slab model of the monoclinic Hf$_{0.5}$Zr$_{0.5}$O$_{2}$ (010) surface (P21/c, free-standing, 6 cation layers), Hf planes alternating with Zr planes, HF coverage: 2 per 27 Å² cell on each face by r2SCAN on r2SCAN+rVV10 geometries (remark: not checked against measurements; sensitive to the arrangement of H) => magnitude of the difference between its faces' vacuum levels 0.01 eV
a free-standing (100) film of 6 cation layers cut from antipolar orthorhombic (Pbca) ZrO2, indexed on a 10.1 × 5.3 × 5.1 Å cell, with 2 HCl taken up on each face per 27 Å² cell by PBEsol on r2SCAN+rVV10 geometries (remark: not checked against measurements; sensitive to the arrangement of H) => magnitude of the difference between its faces' vacuum levels 0.00 eV